Simulation summary

| Compound | Case | Functional | Remark | Result |
|---|---|---|---|---|
| bare W(110) surface | N atom (bonded to 2 C and Ta; one of 2 alike) of intact adsorbed Ta(NMe2)5, surface coverage 0.88 nm⁻² | r2SCAN ΔSCF on r2SCAN+rVV10 geometries | not checked against measurements; partly dissociated, with a bond stretched by over 18%; at best metastable, as a reacted form is lower; the hole is probably overscreened in this small cell; a charge-transfer final state, so the main line may lie higher | core-level N 1s binding-energy shift (relative to N bonded to 2 C and Ta in gaseous Ta(NMe2)5, a mean over 5 such atoms, after adding the adsorbate-free surface's work function) 0.05 eV; final-state (screening) part of the N 1s shift (relative to N bonded to 2 C and Ta in gaseous Ta(NMe2)5, a mean over 5 such atoms, after adding the adsorbate-free surface's work function) -1.77 eV |
| tetragonal (P42/nmc) ZrO2:Ca with Ca at a cation-site fraction of 6.25% and compensating V_O at an O-site fraction of 3.12% | epitaxial constraint: polar phase (111), biaxial strain 0%, orientation of lowest energy for this phase, 1 SQS, Zr30Ca2O62 | r2SCAN+rVV10 | - | average effective coordination number of Ca 7.2; average bond length of Ca 2.373 Å; average effective coordination number of Zr 6.7; average bond length of Zr 2.153 Å; average effective coordination number of O 3.4; average bond length of O 2.160 Å |
| Ga2O3 (amorphous) | Ga atom (bonded to 5 O at 1.89 to 2.00 Å), quenched structure 8, no defects | r2SCAN with semicore states | such values missed their lab check; a learned potential made the glass | ⁷¹Ga QCC (C_Q) -17.5 MHz |
| In-Zn-O in the amorphous phase (In:Zn at. ratio 1:3) | O atom (bonded to 4 Zn; 2.61 Å from the defect) at an O vacancy with one H 2.4 Å away (charge -1; as H on metal; the missing O was bonded to 1 In and 3 Zn; the metals nearest to the vacant site are In at 1.7 Å, Zn at 1.8 Å, Zn at 2.0 Å, Zn at 2.3 Å and In at 3.3 Å) | DFT-r2SCAN | not checked against measurements; a learned potential made the glass; it may ionize in a larger cell; metals trap two of the electrons, and in HSE06 such forms are almost never as stable as charge +1; without the cell's charged background, about 0.2 eV higher per unit of positive charge; with the core hole its sign may differ | O 1s binding energy shift without final-state effects, relative to the O average in the defect-free film -0.08 eV; initial-state chemical shift of the O 1s XPS binding energy from the same atom's defect-free value -0.16 eV |
| amorphous multicomponent oxide with In, Ga and Zn cations in a mole ratio of 1:2:1 | Ga atom (bonded to 4 O at 1.84 to 1.91 Å) (the higher in coupling of 2 such), quenched structure 6, no defects | r2SCAN with semicore states | such values missed their lab check; a learned potential made the glass | ⁷¹Ga QCC (C_Q) 35.8 MHz |
| gas-phase formation of BCl(CH3)2 and Al(CH3)2Cl from BCl2CH3 and Al(CH3)3 via ligand exchange | - | transition-state theory with Eckart tunneling on PBE0-D3(BJ)//ωB97X-D3(BJ) | not checked against measurements; overstated, as the saddle lies below the reactants | log₁₀ of the second-order rate constant (cm³ molecule⁻¹ s⁻¹) in the infinite-pressure limit at 100 °C -14.2; log₁₀ of the second-order rate constant (cm³ molecule⁻¹ s⁻¹) in the infinite-pressure limit at 200 °C -14.3; log₁₀ of the second-order rate constant (cm³ molecule⁻¹ s⁻¹) in the infinite-pressure limit at 300 °C -14.3; log₁₀ of the second-order rate constant (cm³ molecule⁻¹ s⁻¹) in the infinite-pressure limit at 400 °C -14.3 |
| gaseous Rh(O2CH)2 | name: bis(formato)rhodium | G0W0@ωB97X-D3(BJ)//ωB97X-D3(BJ) | not checked against measurements | binding energy of occupied level 1, counted from the highest, with levels of like energy grouped 9.7 eV; binding energy of occupied level 2, counted from the highest, with levels of like energy grouped 10.1 eV; binding energy of occupied level 3, counted from the highest, with levels of like energy grouped 10.5 eV; binding energy of occupied level 4, counted from the highest, with levels of like energy grouped 10.9 eV; binding energy of occupied level 5, counted from the highest, with levels of like energy grouped 11.6 eV; binding energy of occupied level 6, counted from the highest, with levels of like energy grouped 12.0 eV |
| Mo(CO)6 adsorbed on 4H-SiC(0001), with one H on each top Si atom | coverage 1.02 per nm², intact | r2SCAN+rVV10 | - | surface deformation energy 0.00 eV; distortion energy of the adsorbate, E_dist,ads 0.00 eV; interaction energy of the deformed adsorbate and surface -0.28 eV; E_c^nl contribution to E_ads -0.27 eV |